First-principles data

* a-In-Ga-Zn-O (In:Ga:Zn = 3:1:2) containing an H_i defect, structure 3, 168 atoms per cell: HSE06 (relaxed in HSE06) (remark: a learned potential made the glass; the activation energy is too high, to judge by measurements; corrected for the glass's own relaxation) long-range Em from the lowest-energy site in the +1 charge state 1.34 eV
* an O vacancy in amorphous In-Ga-Zn oxide (In:Ga:Zn = 1:1:4), 156-atom sample no. 4: HSE06 (relaxed in HSE06) (remark: a learned potential made the glass; not checked against measurements; corrected for the glass's own relaxation) long-range Em from the lowest-energy site in the +2 charge state 1.45 eV